Calculated properties

YSr<sub>3</sub>S<sub>4</sub> (space group R-3m) was studied in r2SCAN, where its calculated density equals 3.90 g/cm³, its E<sub>compound</sub> − E<sub>competing</sub> phases equals 28 meV per atom, its E<sub>coh</sub> per atom equals 5.05 eV/atom and its DOS at E<sub>F</sub> equals 0.18 per eV per atom. Within r2SCAN+rVV10, InPt<sub>2</sub>Rb<sub>4</sub> (space group R-3m) is found to have a calculated density of 5.07 g/cm³, an E<sub>compound</sub> − E<sub>competing</sub> phases of 204 meV per atom, an E<sub>coh</sub> per atom of 2.62 eV/atom and a DOS at E<sub>F</sub> of 0.54 per eV per atom. Pd<sub>9</sub>Y<sub>3</sub>B<sub>2</sub> (space group P4/mmm) was studied in r2SCAN, where its calculated density equals 9.17 g/cm³, its E<sub>compound</sub> − E<sub>competing</sub> phases equals 88 meV per atom, its E<sub>coh</sub> per atom equals 5.14 eV/atom and its DOS at E<sub>F</sub> equals 0.58 per eV per atom. Within r2SCAN+rVV10, TaTl<sub>2</sub>RbSe<sub>4</sub> (space group I-42m) is found to have a calculated density of 6.47 g/cm³ and an E<sub>coh</sub> per atom of 3.98 eV/atom. Within r2SCAN, ordered Cs<sub>0.2</sub>Na<sub>0.2</sub>Li<sub>0.6</sub>Cl (space group Pmc2<sub>1</sub>) is found to have a calculated density of 2.39 g/cm³, an E<sub>compound</sub> − E<sub>competing</sub> phases of 33 meV per atom and an E<sub>coh</sub> per atom of 3.39 eV/atom. Within r2SCAN, Si<sub>7</sub>BC<sub>7</sub>N (space group R3m) is found to have a calculated density of 3.20 g/cm³ and an E<sub>coh</sub> per atom of 6.38 eV/atom. ZnTiN<sub>2</sub> (zinc titanium nitride) (space group P-4m2) was studied in r2SCAN, where its calculated density equals 4.92 g/cm³, its E<sub>compound</sub> − E<sub>competing</sub> phases equals 22 meV per atom and its E<sub>coh</sub> per atom equals 4.98 eV/atom. Within r2SCAN, La6PbBi (space group Fm-3m) is found to have a calculated density of 7.91 g/cm³, an E<sub>coh</sub> per atom of 4.14 eV/atom and a DOS at E<sub>F</sub> of 1.314 per eV per atom. IrNiLuB (space group P3<sub>2</sub>12) was studied in r2SCAN, where its calculated density equals 12.97 g/cm³, its E<sub>compound</sub> − E<sub>competing</sub> phases equals 3 meV per atom, its E<sub>coh</sub> per atom equals 6.30 eV/atom and its DOS at E<sub>F</sub> equals 0.40 per eV per atom. Within r2SCAN, Rh3InC (space group Pm-3m) is found to have a calculated density of 10.59 g/cm³ and a DOS at E<sub>F</sub> of 0.174 per eV per atom. Within PBEsol, BiTlPd<sub>2</sub>Rb<sub>2</sub> (space group Pm) is found to have a calculated density of 6.93 g/cm³ and a DOS at E<sub>F</sub> of 0.26 per eV per atom. Within r2SCAN, Mo<sub>2</sub>PbS<sub>4</sub> (space group R-3m) is found to have a calculated density of 5.86 g/cm³, an E<sub>coh</sub> per atom of 4.47 eV/atom and a DOS at E<sub>F</sub> of 0.123 per eV per atom. Nb<sub>2</sub>ZrO<sub>6</sub>F<sub>2</sub> (space group Cm) was studied in r2SCAN+rVV10, where its calculated density equals 4.82 g/cm³, its E<sub>compound</sub> − E<sub>competing</sub> phases equals 72 meV per atom and its E<sub>coh</sub> per atom equals 6.73 eV/atom. AlZn<sub>2</sub>AgO<sub>4</sub> (space group I-42m) was studied in r2SCAN, where its calculated density equals 5.65 g/cm³ and its E<sub>coh</sub> per atom equals 4.41 eV/atom. GaNb<sub>8</sub>Ti (space group R3m) was studied in r2SCAN, where its calculated density equals 8.14 g/cm³, its E<sub>compound</sub> − E<sub>competing</sub> phases equals 65 meV per atom, its E<sub>coh</sub> per atom equals 5.97 eV/atom and its DOS at E<sub>F</sub> equals 1.15 per eV per atom. Lu2TeS2 (space group Immm) was studied in r2SCAN, where its calculated density equals 6.39 g/cm³, its E<sub>compound</sub> − E<sub>competing</sub> phases equals 3 meV per atom and its E<sub>coh</sub> per atom equals 5.43 eV/atom. Ga(NH3)F2 (space group P1) was studied in r2SCAN+D4, where its calculated density equals 2.72 g/cm³ and its E<sub>compound</sub> − E<sub>competing</sub> phases equals 92 meV per atom. Within PBEsol, NaSbS<sub>2</sub> (sodium metathioantimonite) (space group R-3m) is found to have a calculated density of 3.87 g/cm³. In the lab, NaSbS2 (β, NaCl type, high-temperature modification, Fm-3m) shows a density of 3.6 g/cm³ (X-ray density). Within r2SCAN+rVV10, NbLi<sub>3</sub>S<sub>4</sub> (space group Pm-3m) is found to have a calculated density of 3.26 g/cm³, an E<sub>coh</sub> per atom of 4.10 eV/atom and a DOS at E<sub>F</sub> of 0.515 per eV per atom. Measurements on NbLi3S4 (rock salt) find a density of 2.92 g/cm³ (powder, mechanochemically prepared, may contain amorphous phase, gas pycnometry). PtGeS (space group R3m) was studied in r2SCAN, where its calculated density equals 8.66 g/cm³, its E<sub>compound</sub> − E<sub>competing</sub> phases equals 219 meV per atom and its E<sub>coh</sub> per atom equals 4.63 eV/atom. Within r2SCAN, Al<sub>3</sub>ZnZr<sub>2</sub> (space group R-3m) is found to have a calculated density of 5.27 g/cm³, an E<sub>compound</sub> − E<sub>competing</sub> phases of -20 meV per atom, an E<sub>coh</sub> per atom of 4.52 eV/atom and a DOS at E<sub>F</sub> of 0.42 per eV per atom. Within r2SCAN+D4, CdBiTe (space group R-3m) is found to have a calculated density of 7.25 g/cm³, an E<sub>compound</sub> − E<sub>competing</sub> phases of 92 meV per atom and a DOS at E<sub>F</sub> of 0.04 per eV per atom. Within r2SCAN, MoSiN<sub>2</sub>S (space group P3m1) is found to have a calculated density of 4.71 g/cm³ and an E<sub>coh</sub> per atom of 5.55 eV/atom. Within r2SCAN, WC-type molybdenum monocarbide is found to have a calculated density of 8.67 g/cm³, an E<sub>compound</sub> − E<sub>competing</sub> phases of -59 meV per atom, an E<sub>coh</sub> per atom of 6.78 eV/atom and a DOS at E<sub>F</sub> of 0.19 per eV per atom. Experiment gives it a density of 8.65 g/cm³ (γ, hexagonal).